Formula; Symmetry; Case; Functional; Remark; Surface energy [J m⁻²]
TbNiZn(11-20) surface; No. 189; no spin; r2SCAN; -; 1.37
Ca7NiSc16Se32(010) surface; No. 12; -; r2SCAN; perhaps lowered by a distortion; 0.48
VFe2Be(100) surface; No. 225; -; r2SCAN; -; 2.33
Sr6Nb2O11(10-3) surface; No. 1; -; r2SCAN; perhaps lowered by a distortion; 1.02